First-principles data

compound & symmetry & case & theory & result \\
\hline
CaTeO$_4$ & P2/c & using the CaWO$_4$ cell parameters & DFT (r2SCAN) & calculated minimum direct band gap 2.830 eV \\
potassium scandium bismuth oxide (KSc$_2$BiO$_6$) & R3 & at 8 GPa & r2SCAN+D3(BJ) & calculated minimum direct band gap 1.943 eV \\
MgHgTe2 & Pmn21 & at 1 GPa & DFT (PBEsol) & calculated minimum direct band gap 0.647 eV \\
potassium thallium oxide (KTlO$_2$) & P$\bar{3}$m1 & - & WC & calculated minimum direct band gap 1.028 eV \\
Zn$_3$Pb$_2$S$_2$Se$_3$ & R3m & - & SOGGA & calculated minimum direct band gap 0.969 eV \\
ZrS$_2$Br$_2$ & C2/m & +2% (001) biaxial strain, out-of-plane dimension fixed & HSE06+D3 & calculated minimum direct band gap 2.416 eV; strain energy per atom 5.152 meV per atom; half-trace of the in-plane stress tensor (compression negative) 1.561 GPa \\
GaAlB2As4 & Amm2 & - & hybrid DFT (HSE06) & calculated minimum direct band gap 1.425 eV \\
InAl2P3 & Pmn21 & on the lattice of InAl2As3 & r2SCAN+D3(BJ) & calculated minimum direct band gap 1.736 eV \\